- Dy$_2$Fe$_{17}$C$_3$ (R$\bar{3}$m, #166): r²SCAN local magnetic moment on Dy excluding 4f moments -0.11 Bohr magnetons, local magnetic moment on C excluding 4f moments -0.14 Bohr magnetons
- Au5Zn4Ga (P4/mmm): r²SCAN maximum ρλ over the transport axes 10.9 ×10⁻¹⁶ Ω m²
- Mg2Pd5Te (Pbam): r²SCAN Pd 4d PDOS per atom integrated over occupied states 9.5, occupied Pd 4d band center relative to the Fermi level -3.13 eV, Te 5s PDOS per atom integrated over occupied states 1.7, occupied Te 5s band center relative to the Fermi level -12.88 eV, Te 5p PDOS per atom integrated over occupied states 4.2, occupied Te 5p band center relative to the Fermi level -5.31 eV
- MoSe$_3$SBr (P$\bar{1}$, #2): r²SCAN+rVV10 electron effective mass at 6° from the normal to the ac plane 0.41 m₀, electron effective mass at 3° from [101] 1.2 m₀, electron effective mass at 13° from [10$\bar{1}$] 1.7 m₀